Crystal & Space group & Functional & Result \\
\hline
GaPtCu$_{2}$ & P2$_{1}$/m & r²SCAN & absorptive part of the interband relative permittivity at 0.5 eV 71; absorptive part of the interband relative permittivity at 0.75 eV 44; absorptive part of the interband relative permittivity at 1 eV 40; absorptive part of the interband relative permittivity at 1.25 eV 34; absorptive part of the interband relative permittivity at 1.5 eV 27; absorptive part of the interband relative permittivity at 2 eV 17 \\
C$_{16}$H$_{15}$BrN$_{2}$OS$_{2}$ & P-1 & r2SCAN+rVV10 & electron density-of-states effective mass 4.9 m0; effective density of states in the conduction band at 300 K 2.7e+20 cm⁻³; energy difference between the first and second conduction bands 0.18 eV; effective mass of holes 17 m0; hole density-of-states effective mass 8.3 m0; effective density of states at the valence band edge at 300 K 6e+20 cm⁻³ \\
Zn$_{3}$AuPd$_{4}$La$_{2}$ & P-4m2 & r²SCAN & CIELAB lightness L* 76; redness (a*) 6; b* 2; chroma in the CIE L*a*b* colour space 6 \\
Ga$_{3}$Ni$_{4}$Mg & R-3m & r²SCAN & Ni–Ga nearest-neighbor distance 2.38 Å; Mg–Ni nearest-neighbor distance 2.56 Å \\
tetragonal BeHgTe2 & No. 115 & r2SCAN+rVV10 & modulus of rigidity (G) 22.1 GPa; modulus of elasticity in tension 58.1 GPa; Poisson ratio (ν) 0.31; crystallographic density D$_{x}$ 6.88 g/cm^3; bulk modulus of elasticity 51.3 GPa; A^U 0.50 \\
Hg$_{2}$AsF$_{6}$ & C2/m & r2SCAN+rVV10 & ε$_{1}$ at 633 nm -0.10; imaginary permittivity ε″ at 633 nm 0.16 \\
Pd3BiSe & Imma & r²SCAN & energy width ΔE of the hyperbolic window 0.00 eV; average interband ε₂ between 800 and 2500 nm 40 \\
NiZr$_{5}$Sb$_{3}$ & P6$_{3}$/mcm & r²SCAN & principal EFG component V$_{zz}$ at the Ni site 4.37 ×10²¹ V/m²; Ni-site field-gradient asymmetry parameter 0.00; magnitude of C$_{Q}$(Ni) 17.1 MHz; highest zero-field quadrupole resonance frequency of the Ni nuclei 8.55 MHz; principal EFG component V$_{zz}$ at the Sb site 5.87 ×10²¹ V/m²; Sb-site field-gradient asymmetry parameter 0.88 \\
Ru$_{3}$Cr$_{2}$V$_{3}$ & Immm & r²SCAN & largest sphere-integrated spin magnetic moment 2.29 Bohr magnetons \\
Yb$_{2}$OS$_{2}$ & P2$_{1}$/c & HSE06 & highest Yb on-site moment magnitude within atom-centered spheres 0.98 Bohr magnetons \\
C$_{28}$H$_{22}$N$_{2}$Nd$_{2}$O$_{18}$ & P-1 & r2SCAN+rVV10 & electron effective mass m* 14.00 m0 \\
Pd$_{4}$ScSr$_{2}$Sb$_{3}$ & P-4m2 & r²SCAN & Sr 4d projected DOS at the Fermi level (states/eV per Sr atom) 0.51; Sc 3d projected DOS at the Fermi level (states/eV per Sc atom) 1.07; Pd 4d projected DOS at the Fermi level (states/eV per Pd atom) 0.33; Sb 5s projected DOS at the Fermi level (states/eV per Sb atom) 0.042; Sb 5p projected DOS at the Fermi level (states/eV per Sb atom) 0.58 \\
Fe$_{2}$OF$_{3}$ & Cm & r2SCAN+U & VB1–VB2 splitting in the spin channel of the VBM 1.19 eV; energy separation between the spin-up and spin-down valence-band maxima 0.12 eV \\
Y2SnBi & Cmcm & r2SCAN+rVV10 & R(450 nm) 45 %; R(550 nm) 43 %; R(633 nm) 44 %; R(650 nm) 43 % \\
MgHf2ZrN4 & Imma & r²SCAN & DOS(E$_{F}$) (with SOC) 0.21 per eV per atom; cohesive energy E$_{c}$ including the spin-orbit interaction 6.60 eV/atom \\
Ba$_{2}$PAt & R-3m & r2SCAN+rVV10 & principal EFG component V$_{zz}$ at the Ba site 3.34 ×10²¹ V/m²; Ba-site field-gradient asymmetry parameter 0.00; magnitude of C$_{Q}$(Ba) 19.0 MHz; highest zero-field quadrupole resonance frequency of the Ba nuclei 9.52 MHz; principal EFG component V$_{zz}$ at the P site 1.16 ×10²¹ V/m²; P-site field-gradient asymmetry parameter 0.00 \\
FeAg$_{2}$Br$_{4}$ & I-42m & r2SCAN+U+rVV10 & Fe–Br nearest-neighbor distance 2.47 Å; Ag–Br nearest-neighbor distance 2.68 Å \\
Bi$_{5}$Ca$_{8}$S & I-4 & r2SCAN+rVV10 & formation energy per atom -1.20 eV/atom \\
MnUSe3 & Cmcm & r²SCAN & stiffness coefficient c$_{11}$ 139 GPa; stiffness coefficient c$_{12}$ 42.1 GPa; stiffness coefficient c$_{13}$ 53.5 GPa; stiffness coefficient c$_{22}$ 90.6 GPa; stiffness coefficient c$_{23}$ 53.8 GPa; stiffness coefficient c$_{33}$ 129 GPa \\
ordered BaPt$_{2}$Sn$_{1.5}$Ge$_{0.5}$ & P-4m2 & r²SCAN & Ba 5p electron count per atom (filled states) 6.0; barycentre of the filled part of the Ba 5p band referenced to the Fermi energy -13.33 eV; Pt 5d electron count per atom (filled states) 9.1; barycentre of the filled part of the Pt 5d band referenced to the Fermi energy -3.27 eV; Sn 5s electron count per atom (filled states) 1.5; barycentre of the filled part of the Sn 5s band referenced to the Fermi energy -7.57 eV \\
Ga$_{8}$CuMg$_{2}$ & P4/mmm & r²SCAN & R(450 nm) 84 %; R(550 nm) 83 %; R(633 nm) 84 %; R(650 nm) 84 % \\
Au$_{3}$Pt$_{2}$Ba$_{3}$ & Cmcm & r²SCAN & formation energy per atom -0.80 eV/atom \\
InCo$_{4}$Mg & F-43m & r²SCAN & saturation magnetization 1.00 T; degree of spin polarisation at the Fermi energy -51 % \\
Pd$_{2}$NiSb$_{6}$ & P-31m & r²SCAN & Ni 3d projected DOS at the Fermi level (states/eV per Ni atom) 0.42; Pd 4d projected DOS at the Fermi level (states/eV per Pd atom) 0.19; Sb 5s projected DOS at the Fermi level (states/eV per Sb atom) 0.055; Sb 5p projected DOS at the Fermi level (states/eV per Sb atom) 0.34 \\
Rh$_{2}$NiFe & I-4m2 & r²SCAN & N(E$_{F}$) 1.07 per eV per atom \\
Ni$_{3}$S$_{8}$ & R-3 & HSE06 & calculated band gap 0.00 eV \\
CrPtZn2 & Fm-3m & r²SCAN & largest sphere-integrated spin magnetic moment 3.50 Bohr magnetons \\
AuPbNaS$_{2}$ & P2/c & r2SCAN+rVV10 & energy offset between the first and second valence bands 0.70 eV \\
UCs$_{4}$S$_{4}$ & I-42m & r2SCAN+rVV10 & formation energy per atom -1.47 eV/atom \\
TiMoAs4 & Cm & r²SCAN & shortest As–As distance 2.45 Å; Mo–As nearest-neighbor distance 2.60 Å; Ti–As nearest-neighbor distance 2.63 Å \\
CoNdH$_{6}$ & R-3m & r2SCAN shifted to the HSE06 gap & ordinary index n$_{o}$ at 589 nm (E ⊥ c) 2.53; index of refraction along c at a wavelength of 589 nm 2.59 \\
InGeF$_{3}$ & P2$_{1}$ & r2SCAN+rVV10 shifted to the HSE06 gap & absorption threshold for vertical transitions at α = 1 μm⁻¹ 3.19 eV; calculated onset–gap separation (E$_{onset}$ − E$_{gap}$) 0.63 eV; absorption threshold for vertical transitions at α = 10 μm⁻¹ 3.61 eV; linear absorption coefficient (direct transitions, 589 nm) 0.00 per μm; ideal solar cell efficiency for a 0.5 μm thick absorber with direct absorption only 2.2 % \\